DFT results

Compound  System  Theory  Remark  Mean length of the stretching bonds [Å]
amorphous SiO2 with 4.1 OH per nm²  band of the antisymmetric Si-O stretch of O bonded to two Si (one mode per cell) at the reacting site after the step O-H* + SiMe3Cl → O-SiMe3* + HCl, 1.5 nm² cell  PBEsol  one small patch, and a learned potential made the glass; the product may have lower forms  1.624